Relaxed structures from a DFT study of Ca on Al's site in Al4Sb3As (P-43m)

They can include metastable forms and reference structures, such as a clean host or a free molecule. Learned potentials proposed many of the starting structures, and made any amorphous part.

A periodic cell (Al47As12CaSb36, atomic moments summing to 0.5 μB), relaxed in r2SCAN+rVV10:
96
Lattice="6.0351 12.0703 6.0351 6.0351 6.0351 -12.0703 -6.0351 12.0703 -6.0351" pbc="T T T"
Sb 3.003 12.07 -15.061
Sb -0.003 15.096 -15.068
Al 1.479 16.712 -13.562
Al 4.586 13.528 -13.517
Al 4.581 19.556 -13.521
Al 4.576 25.588 -13.501
Sb 3.019 15.125 -12.095
As 0.017 18.123 -12.087
Sb 3.027 21.144 -12.067
As 6.035 24.147 -12.052
Sb 3.028 9.041 -12.045
As 0.001 12.075 -12.05
As 6.02 12.082 -12.045
Sb -3.02 15.083 -12.049
Al 1.479 13.524 -10.658
Al 4.602 10.609 -10.565
Al -1.434 16.671 -10.646
Al 4.594 16.678 -10.638
Al 1.455 19.572 -10.632
Al 7.445 19.563 -10.649
Al 4.583 22.704 -10.605
Al 7.476 25.599 -10.604
Sb 6.105 9.079 -9.051
Sb 3.003 12.085 -9.054
Sb 0.035 15.101 -9.08
Sb 6.016 15.084 -9.059
Sb 3.033 18.126 -9.058
Sb 8.969 18.078 -9.117
Sb 0.014 21.143 -9.051
Sb 3.02 6.034 -9.033
Sb 0.001 9.043 -9.02
Sb -3.052 12.063 -8.985
Sb 9.046 12.08 -9.041
Sb 6.04 21.13 -9.044
Sb 3.014 24.154 -9.039
Al 4.634 7.516 -7.525
Al 1.454 10.629 -7.476
Al 7.459 10.636 -7.465
Al -1.371 13.477 -7.496
Al 4.581 13.517 -7.482
Al 7.458 16.648 -7.477
Al 1.481 16.665 -7.491
Al 10.507 19.475 -7.525
Al 4.598 19.566 -7.472
Al 1.453 22.71 -7.465
Al 7.484 22.682 -7.451
Al 4.592 25.594 -7.466
Sb -2.598 15.506 -6.317
As 11.759 17.801 -6.251
Sb 3.035 9.048 -6.056
As 0.111 18.186 -6.062
As -0.01 6.021 -6.005
Sb -3.027 9.069 -6.011
As 0.017 12.055 -5.996
As 6.004 12.065 -6.02
Sb 8.968 15.017 -6.034
Sb 3.032 15.097 -6.028
As 6.033 18.107 -6.021
Sb 3.066 21.175 -6.026
Ca -4.55 13.565 -5.184
Al 1.444 7.504 -4.617
Al 4.572 10.619 -4.586
Al 1.463 13.539 -4.58
Al 7.429 13.486 -4.567
Al 10.513 16.557 -4.576
Al 4.596 16.663 -4.568
Al 1.531 19.586 -4.605
Al 7.482 19.551 -4.57
Al -1.468 10.642 -4.523
Al -1.274 16.825 -4.513
Al 4.607 22.721 -4.535
Sb 3.041 6.078 -3.059
Sb -0.022 21.047 -3.086
Sb -0.009 2.982 -2.953
Sb 0.012 9.042 -3.02
Sb -3.003 12.148 -3.025
Sb 3.022 12.078 -3.008
Sb 0.034 15.101 -2.991
Sb 6.036 15.09 -2.99
Sb 3.033 18.113 -2.998
Al 1.417 4.668 -1.478
Al 1.44 10.634 -1.455
Al 1.362 22.586 -1.487
Al 4.608 7.504 -1.449
Al 4.586 13.526 -1.426
Al 1.468 16.677 -1.419
Al 7.484 16.668 -1.426
Al 4.581 19.558 -1.409
Sb 3.017 9.054 -0.016
As -0.005 12.084 -0.019
As 6.036 12.076 0.025
Sb 3.028 15.093 0.03
Al 1.455 7.499 1.449
Al 4.577 10.619 1.445
Al 7.485 13.524 1.478
Al 4.589 16.655 1.497

A periodic cell (Al23As6CaSb18, charge +1), relaxed in HSE06 with forces of up to 0.11 eV/Å left:
48
Lattice="-6.0351 -6.0351 6.0351 -6.0351 6.0351 6.0351 -6.0351 0 -12.0703" pbc="T T T"
Al -7.531 1.37 -7.421
Sb -8.663 -2.703 -6.33
As -5.941 0.05 -6.062
Sb -9.054 3.031 -6.016
Ca -10.968 -4.239 -5.017
Al -10.6 1.427 -4.592
Al -7.321 -1.343 -4.542
Sb -3.105 -0.053 -3.114
Sb -9.039 -0.015 -3.032
Sb -12.036 3.019 -3.044
Sb -6.056 3.032 -3.014
Sb -12.296 -2.739 -2.678
Al -4.585 -1.48 -1.456
Al -13.413 1.356 -1.497
Al -7.473 1.434 -1.455
Al -10.56 4.636 -1.523
Al -10.532 -1.358 -1.309
Sb -9.056 3.017 -0.055
Sb -8.983 -3.024 0.018
As -6.028 -0.039 -0.024
As -12.048 0.028 0.091
Al -10.619 -4.513 1.431
Al -4.6 1.411 1.395
Al -7.502 4.547 1.418
Al -7.446 -1.459 1.474
Al -13.568 -1.395 1.511
Al -10.583 1.495 1.47
Sb -15.166 0.168 2.932
Sb -6.059 2.933 2.944
Sb -6.044 -3.095 3.048
Sb -9.05 -0.027 3.009
Sb -2.996 -0.025 2.969
Sb -12.065 2.994 3.036
Al -7.576 -4.727 4.493
Al -4.635 -1.42 4.532
Al -4.635 4.458 4.523
Al -10.611 -1.471 4.584
Al -13.527 1.4 4.567
Al -7.501 1.425 4.566
As -6.26 5.75 5.818
Sb -9.022 -3.078 6.007
As -12.088 -0.05 6.024
As -6.031 0.001 6.032
Sb -9.119 2.922 6.021
Al -7.523 -1.425 7.439
Al -7.551 4.455 7.441
Al -10.662 1.387 7.467
Sb -9.085 -0.032 9.087

A periodic cell (Al23As6CaSb18, net moment 1 μB), relaxed in HSE06:
48
Lattice="-6.0351 -6.0351 6.0351 -6.0351 6.0351 6.0351 -6.0351 0 -12.0703" pbc="T T T"
Sb -9.04 0.02 -9.036
Al -7.435 1.526 -7.513
Sb -8.605 -2.573 -6.357
As -5.937 0.116 -6.074
As -12.112 0.016 -5.96
Sb -9.032 3.029 -6.022
Ca -10.548 -4.556 -5.171
Al -10.579 1.451 -4.59
Al -13.519 -1.46 -4.46
Al -7.292 -1.265 -4.519
Sb -3.078 -0.028 -3.061
Sb -11.973 -2.994 -3.02
Sb -9.04 0.006 -2.996
Sb -12.022 3.027 -3.017
Sb -6.006 3 -2.99
Sb -15.144 -0.008 -2.924
Al -13.414 1.384 -1.46
Al -10.558 4.633 -1.466
Al -10.61 -1.451 -1.42
Al -4.59 -1.472 -1.434
Al -7.474 1.45 -1.43
Sb -8.986 -2.986 0.011
As -6.037 -0.03 0.007
Sb -9.062 3.007 0.001
As -12.039 -0.02 0.064
Al -10.571 -4.52 1.434
Al -4.592 1.417 1.415
Al -13.517 -1.453 1.53
Al -7.463 -1.445 1.506
Al -10.599 1.452 1.475
Al -7.503 4.552 1.465
Sb -15.045 0.059 3.029
Sb -6.066 2.925 2.977
Sb -12.064 3.004 3.033
Sb -6.062 -3.053 3.102
Sb -9.06 -0.014 3.058
Al -7.591 -4.665 4.579
Al -10.619 -1.467 4.633
Al -4.666 -1.368 4.6
Al -13.497 1.419 4.62
Al -7.51 1.442 4.626
Al -4.665 4.462 4.567
As -6.332 5.729 5.851
Sb -9.03 -3.015 6.086
As -12.078 -0.031 6.086
Sb -9.148 2.932 6.074
Al -7.59 4.47 7.516
Al -10.674 1.404 7.551

A periodic cell (Al23As6CaSb18, charge -1), relaxed in HSE06:
48
Lattice="-6.0351 -6.0351 6.0351 -6.0351 6.0351 6.0351 -6.0351 0 -12.0703" pbc="T T T"
Al -10.551 -1.405 -7.479
Al -7.475 1.537 -7.507
As -6.015 0.062 -6.076
Sb -8.943 -2.869 -6.033
As -12.055 0.012 -6.025
Sb -9.057 3.043 -6.012
Ca -10.781 -4.813 -4.77
Al -7.423 -1.36 -4.586
Al -10.608 1.466 -4.579
Al -4.578 1.476 -4.64
Al -13.499 -1.409 -4.518
Sb -3.068 -0.001 -3.097
Sb -6.041 -2.992 -3.002
Sb -15.089 0.034 -2.961
Sb -9.036 0.032 -3.004
Sb -12.049 3.039 -3.03
Sb -12.044 -2.876 -2.916
Al -4.567 -1.458 -1.462
Al -10.608 -1.362 -1.38
Al -13.502 1.53 -1.415
Al -7.476 1.475 -1.45
Al -10.584 4.59 -1.432
Sb -9.017 -2.971 0.015
As -6.028 -0.015 -0.031
Sb -9.072 2.985 0.03
As -12.076 0.052 0.061
Al -4.563 1.415 1.381
Al -13.501 -1.441 1.507
Al -7.456 -1.434 1.48
Al -10.622 1.457 1.511
Al -7.495 4.555 1.451
Sb -6.031 2.928 2.939
Sb -12.023 -3.028 3.023
Sb -9.042 0 3.045
Sb -2.99 0.041 2.98
Sb -6.011 -2.996 3.058
Sb -14.953 -0.037 3.17
Al -7.561 -4.603 4.499
Al -4.609 4.489 4.496
Al -10.593 -1.457 4.611
Al -7.473 1.451 4.603
Al -13.464 1.463 4.652
As -6.377 5.689 5.691
Sb -9.133 2.932 6.043
Sb -9.005 -3.004 6.056
As -12.055 -0.027 6.082
Al -10.654 1.41 7.542
Al -7.575 4.492 7.459

A periodic cell (Al23As6CaSb18, net moment 1 μB), relaxed in HSE06 with forces of up to 0.12 eV/Å left:
48
Lattice="-6.0351 -6.0351 6.0351 -6.0351 6.0351 6.0351 -6.0351 0 -12.0703" pbc="T T T"
Al -10.583 -1.43 -7.463
Al -7.513 1.561 -7.532
As -6.088 0.089 -6.055
Sb -9.029 -2.961 -5.993
As -12.061 0.017 -6.027
Sb -9.109 3.078 -6.045
Ca -10.579 -5.112 -4.552
Al -7.49 -1.395 -4.61
Al -10.623 1.477 -4.588
Al -4.594 1.475 -4.639
Al -13.484 -1.441 -4.547
Sb -3.078 0.012 -3.09
Sb -12.091 3.074 -3.078
Sb -12.017 -2.964 -2.99
Sb -6.041 -2.979 -3.036
Sb -15.052 0.018 -2.975
Sb -9.057 0.036 -3.025
Al -4.587 -1.438 -1.47
Al -7.493 1.473 -1.473
Al -10.63 -1.397 -1.446
Al -13.523 1.557 -1.435
Al -10.727 4.586 -1.389
Sb -9.05 -2.962 0.01
As -6.046 0.007 -0.041
As -12.052 0.079 -0.007
Sb -9.063 3.031 -0.001
Al -13.447 -1.458 1.373
Al -1.558 -1.477 1.368
Al -4.578 1.426 1.389
Al -7.462 -1.423 1.457
Al -10.619 1.464 1.486
Al -7.491 4.589 1.455
Sb -6.05 2.948 2.941
Sb -12.04 -2.996 3.022
Sb -6.022 -2.984 3.03
Sb -9.04 0.015 3.024
Sb -3.019 0.029 2.996
Sb -14.666 -0.323 3.455
Al -7.567 -4.559 4.489
Al -4.656 4.551 4.476
Al -10.592 -1.427 4.611
Al -7.474 1.455 4.598
Al -13.37 1.544 4.743
As -6.324 5.828 5.735
Sb -9.031 -2.998 6.044
Sb -9.129 2.96 6.012
As -12.007 -0.007 6.123
Al -10.601 1.44 7.561

A periodic cell (Al23As6CaSb18, charge +2, net moment 1 μB), relaxed in HSE06:
48
Lattice="-6.0351 -6.0351 6.0351 -6.0351 6.0351 6.0351 -6.0351 0 -12.0703" pbc="T T T"
Al -7.526 1.614 -7.509
Al -10.608 -1.423 -7.436
Sb -9.085 -2.996 -5.965
As -12.056 0.029 -6.002
Sb -9.105 3.127 -5.985
As -6.199 0.155 -5.923
Al -10.61 1.483 -4.58
Ca -10.481 -5.312 -4.535
Al -13.426 -1.476 -4.526
Al -7.588 -1.411 -4.549
Sb -3.054 -0.019 -3.078
Sb -12.137 3.03 -3.062
Sb -11.952 -3.074 -3.035
Sb -6.089 -3.001 -3.036
Sb -15.011 0.012 -2.987
Sb -9.104 0.048 -2.965
Al -4.601 -1.444 -1.473
Al -7.401 1.448 -1.534
Al -10.666 -1.444 -1.44
Al -13.565 1.531 -1.393
Al -11.045 4.694 -1.376
Sb -8.882 3.258 -0.199
Sb -9.022 -2.957 -0.012
As -6.013 0.026 -0.038
As -12.087 0.065 0.016
Al -10.558 -4.559 1.391
Al -7.439 -1.409 1.427
Al -10.674 1.534 1.411
Al -4.551 1.469 1.368
Al -13.42 -1.501 1.489
Al -1.578 -1.428 1.465
Al -7.374 4.687 1.473
Sb -8.994 0.125 2.923
Sb -11.919 -3.013 3.02
Sb -6.007 -2.957 3.023
Sb -3.05 0.079 3.048
Sb -6.032 2.966 2.951
Sb -14.727 -0.566 3.742
Al -7.578 -4.496 4.478
Al -10.543 -1.343 4.566
Al -7.44 1.472 4.611
Al -13.366 1.48 4.796
As -6.397 5.782 5.681
Sb -9.017 -2.936 6.027
Sb -9.077 3.012 5.992
As -11.886 0.058 6.145
Al -10.523 1.505 7.593
Al -10.633 -1.466 10.509

A periodic cell (Al23As6CaSb18, charge +1), relaxed in DD-RSH-CAM:
48
Lattice="-6.0351 -6.0351 6.0351 -6.0351 6.0351 6.0351 -6.0351 0 -12.0703" pbc="T T T"
Al -7.529 1.369 -7.422
Sb -8.662 -2.703 -6.33
As -5.939 0.051 -6.062
Sb -9.053 3.031 -6.014
Ca -10.971 -4.229 -5.023
Al -10.601 1.425 -4.593
Al -7.32 -1.343 -4.543
Sb -3.107 -0.053 -3.116
Sb -9.04 -0.017 -3.033
Sb -12.035 3.019 -3.043
Sb -6.057 3.032 -3.013
Sb -12.293 -2.742 -2.679
Al -4.586 -1.48 -1.455
Al -13.413 1.354 -1.494
Al -7.474 1.432 -1.455
Al -10.56 4.639 -1.522
Al -10.534 -1.359 -1.308
Sb -9.056 3.016 -0.055
Sb -8.981 -3.024 0.016
As -6.028 -0.039 -0.024
As -12.047 0.028 0.093
Al -10.62 -4.51 1.429
Al -4.6 1.412 1.392
Al -7.501 4.548 1.417
Al -7.445 -1.458 1.474
Al -13.567 -1.393 1.511
Al -10.584 1.496 1.47
Sb -15.171 0.173 2.927
Sb -6.06 2.932 2.943
Sb -6.044 -3.095 3.05
Sb -9.05 -0.027 3.009
Sb -2.998 -0.024 2.97
Sb -12.067 2.994 3.038
Al -7.576 -4.729 4.494
Al -4.635 -1.422 4.536
Al -4.633 4.457 4.522
Al -10.611 -1.471 4.585
Al -13.527 1.396 4.567
Al -7.5 1.424 4.568
As -6.261 5.746 5.818
Sb -9.019 -3.078 6.007
As -12.088 -0.05 6.024
As -6.031 0 6.033
Sb -9.119 2.921 6.021
Al -7.519 -1.427 7.441
Al -7.551 4.454 7.444
Al -10.664 1.386 7.468
Sb -9.085 -0.031 9.086

A periodic cell (Al23As6CaSb18, net moment 1 μB), relaxed in DD-RSH-CAM:
48
Lattice="-6.0351 -6.0351 6.0351 -6.0351 6.0351 6.0351 -6.0351 0 -12.0703" pbc="T T T"
Sb -9.043 0.022 -9.034
Al -7.434 1.526 -7.513
Sb -8.6 -2.569 -6.361
As -5.937 0.117 -6.074
As -12.113 0.016 -5.959
Sb -9.031 3.029 -6.021
Ca -10.543 -4.552 -5.186
Al -10.58 1.449 -4.591
Al -13.517 -1.46 -4.457
Al -7.292 -1.264 -4.519
Sb -3.079 -0.028 -3.062
Sb -11.966 -3 -3.023
Sb -9.042 0.004 -2.996
Sb -12.021 3.025 -3.016
Sb -6.006 3 -2.99
Sb -15.145 -0.007 -2.923
Al -13.415 1.383 -1.456
Al -10.56 4.635 -1.465
Al -10.612 -1.451 -1.418
Al -4.591 -1.471 -1.433
Al -7.474 1.449 -1.43
Sb -8.985 -2.984 0.01
As -6.037 -0.029 0.006
Sb -9.062 3.007 0.001
As -12.039 -0.021 0.065
Al -10.571 -4.518 1.432
Al -4.592 1.417 1.413
Al -13.518 -1.451 1.531
Al -7.462 -1.444 1.506
Al -10.6 1.452 1.475
Al -7.503 4.552 1.464
Sb -15.05 0.064 3.026
Sb -6.066 2.924 2.976
Sb -12.065 3.003 3.034
Sb -6.062 -3.053 3.103
Sb -9.059 -0.013 3.058
Al -7.591 -4.666 4.58
Al -10.619 -1.467 4.634
Al -4.667 -1.37 4.604
Al -13.496 1.418 4.621
Al -7.509 1.442 4.628
Al -4.665 4.462 4.568
As -6.336 5.724 5.85
Sb -9.027 -3.014 6.087
As -12.078 -0.031 6.087
Sb -9.149 2.932 6.074
Al -7.591 4.469 7.521
Al -10.675 1.403 7.552

A periodic cell (Al23As6CaSb18, charge -1), relaxed in DD-RSH-CAM:
48
Lattice="-6.0351 -6.0351 6.0351 -6.0351 6.0351 6.0351 -6.0351 0 -12.0703" pbc="T T T"
Al -10.552 -1.404 -7.478
Al -7.474 1.536 -7.506
As -6.016 0.062 -6.076
Sb -8.943 -2.869 -6.033
As -12.055 0.012 -6.025
Sb -9.057 3.043 -6.012
Ca -10.782 -4.814 -4.77
Al -7.422 -1.359 -4.586
Al -10.609 1.465 -4.58
Al -4.579 1.475 -4.64
Al -13.498 -1.409 -4.519
Sb -3.068 -0.001 -3.097
Sb -6.041 -2.992 -3.002
Sb -15.089 0.034 -2.961
Sb -9.036 0.032 -3.004
Sb -12.049 3.039 -3.03
Sb -12.044 -2.876 -2.916
Al -4.567 -1.458 -1.461
Al -10.609 -1.361 -1.379
Al -13.502 1.529 -1.414
Al -7.475 1.474 -1.449
Al -10.584 4.59 -1.431
Sb -9.017 -2.971 0.015
As -6.028 -0.015 -0.031
Sb -9.072 2.985 0.03
As -12.076 0.052 0.061
Al -4.564 1.415 1.38
Al -13.5 -1.44 1.506
Al -7.455 -1.434 1.479
Al -10.623 1.456 1.51
Al -7.494 4.556 1.45
Sb -6.031 2.928 2.939
Sb -12.023 -3.028 3.023
Sb -9.042 0 3.045
Sb -2.989 0.041 2.98
Sb -6.011 -2.995 3.058
Sb -14.953 -0.037 3.17
Al -7.56 -4.604 4.5
Al -4.61 4.49 4.497
Al -10.594 -1.457 4.612
Al -7.472 1.45 4.603
Al -13.464 1.462 4.653
As -6.377 5.689 5.691
Sb -9.133 2.932 6.043
Sb -9.005 -3.004 6.056
As -12.055 -0.027 6.082
Al -10.655 1.409 7.541
Al -7.574 4.492 7.458

A periodic cell (Al23As6CaSb18, net moment 1 μB), relaxed in DD-RSH-CAM with forces of up to 0.12 eV/Å left:
48
Lattice="-6.0351 -6.0351 6.0351 -6.0351 6.0351 6.0351 -6.0351 0 -12.0703" pbc="T T T"
Al -10.583 -1.429 -7.461
Al -7.512 1.563 -7.532
As -6.089 0.091 -6.057
Sb -9.033 -2.963 -5.987
As -12.061 0.016 -6.027
Sb -9.109 3.078 -6.044
Al -7.489 -1.393 -4.612
Al -10.624 1.476 -4.589
Al -4.595 1.474 -4.64
Ca -10.575 -5.126 -4.547
Al -13.482 -1.44 -4.546
Sb -3.078 0.011 -3.09
Sb -12.09 3.073 -3.079
Sb -12.011 -2.967 -2.994
Sb -6.042 -2.978 -3.038
Sb -15.05 0.019 -2.973
Sb -9.057 0.035 -3.024
Al -4.589 -1.437 -1.469
Al -7.493 1.475 -1.473
Al -10.632 -1.395 -1.445
Al -13.522 1.559 -1.433
Al -10.728 4.589 -1.39
Sb -9.051 -2.961 0.009
As -6.047 0.007 -0.042
As -12.053 0.081 -0.007
Sb -9.066 3.031 -0.001
Al -13.448 -1.455 1.372
Al -1.558 -1.476 1.368
Al -4.578 1.424 1.387
Al -7.462 -1.422 1.456
Al -10.62 1.463 1.486
Al -7.491 4.589 1.453
Sb -6.049 2.946 2.939
Sb -12.04 -2.995 3.02
Sb -6.021 -2.983 3.03
Sb -9.039 0.015 3.024
Sb -3.018 0.03 2.996
Sb -14.662 -0.326 3.459
Al -7.569 -4.557 4.487
Al -4.655 4.551 4.475
Al -10.594 -1.425 4.611
Al -7.473 1.455 4.599
Al -13.37 1.544 4.743
As -6.328 5.826 5.731
Sb -9.031 -2.996 6.044
Sb -9.13 2.958 6.012
As -12.007 -0.006 6.124
Al -10.601 1.438 7.562

A periodic cell (Al23As6CaSb18, charge +2, net moment 1 μB), relaxed in DD-RSH-CAM:
48
Lattice="-6.0351 -6.0351 6.0351 -6.0351 6.0351 6.0351 -6.0351 0 -12.0703" pbc="T T T"
Al -7.518 1.622 -7.516
Al -10.617 -1.42 -7.431
Sb -9.078 -2.987 -5.968
As -12.063 0.026 -5.997
Sb -9.105 3.126 -5.986
As -6.197 0.169 -5.923
Ca -10.456 -5.329 -4.558
Al -7.579 -1.404 -4.553
Al -10.609 1.479 -4.583
Al -13.421 -1.487 -4.52
Sb -11.929 -3.092 -3.053
Sb -3.056 -0.016 -3.07
Sb -12.133 3.03 -3.069
Sb -6.092 -3.005 -3.041
Sb -15.004 0.007 -2.98
Sb -9.105 0.043 -2.967
Al -4.606 -1.445 -1.47
Al -7.411 1.448 -1.528
Al -10.673 -1.45 -1.445
Al -13.56 1.531 -1.39
Al -11.043 4.698 -1.375
Sb -8.897 3.253 -0.192
Sb -9.025 -2.953 -0.012
As -6.018 0.025 -0.037
As -12.081 0.067 0.012
Al -10.559 -4.553 1.394
Al -7.44 -1.409 1.427
Al -10.666 1.543 1.399
Al -4.556 1.467 1.366
Al -13.422 -1.49 1.482
Al -1.576 -1.421 1.46
Al -7.383 4.686 1.474
Sb -9.001 0.123 2.924
Sb -11.932 -3.011 3.024
Sb -6.007 -2.956 3.024
Sb -6.037 2.963 2.953
Sb -3.053 0.082 3.051
Sb -14.719 -0.568 3.743
Al -7.574 -4.494 4.486
Al -10.552 -1.343 4.571
Al -7.444 1.468 4.616
Al -13.363 1.483 4.802
As -6.394 5.785 5.68
Sb -9.02 -2.934 6.029
Sb -9.082 3.011 5.995
As -11.888 0.057 6.154
Al -10.519 1.502 7.6
Al -10.638 -1.468 10.51

A periodic cell (Al23As6CaSb18, atomic moments summing to 0.5 μB), relaxed in r2SCAN+rVV10:
48
Lattice="-6.0351 -6.0351 6.0351 -6.0351 6.0351 6.0351 -6.0351 0 -12.0703" pbc="T T T"
Al -10.575 -1.438 -7.452
Al -7.502 1.556 -7.537
As -6.084 0.085 -6.059
Sb -9.034 -2.982 -5.973
As -12.055 0.008 -6.024
Sb -9.096 3.071 -6.037
Ca -10.56 -5.146 -4.552
Al -7.482 -1.401 -4.615
Al -10.621 1.466 -4.592
Al -4.589 1.466 -4.65
Al -13.465 -1.454 -4.543
Sb -3.073 0.009 -3.089
Sb -12.079 3.07 -3.073
Sb -11.984 -2.994 -3.006
Sb -6.043 -2.99 -3.037
Sb -15.041 0.01 -2.974
Sb -9.047 0.026 -3.024
Al -4.585 -1.445 -1.472
Al -7.485 1.469 -1.469
Al -10.627 -1.407 -1.448
Al -13.516 1.552 -1.427
Al -10.713 4.591 -1.389
Sb -9.043 -2.971 0.003
As -6.04 -0.002 -0.046
As -12.045 0.071 -0.008
Sb -9.067 3.015 0.007
Al -13.441 -1.452 1.38
Al -1.542 -1.478 1.369
Al -4.576 1.417 1.383
Al -7.454 -1.428 1.45
Al -10.619 1.447 1.491
Al -7.487 4.585 1.453
Sb -6.043 2.942 2.939
Sb -12.029 -3.011 3.015
Sb -6.013 -2.986 3.033
Sb -9.03 0.003 3.029
Sb -3.014 0.022 2.994
Sb -14.673 -0.303 3.443
Al -7.559 -4.563 4.492
Al -4.648 4.545 4.481
Al -10.594 -1.432 4.616
Al -7.462 1.449 4.605
Al -13.357 1.527 4.751
As -6.318 5.824 5.73
Sb -9.025 -3.001 6.046
Sb -9.121 2.957 6.017
As -11.997 -0.012 6.134
Al -10.593 1.435 7.564
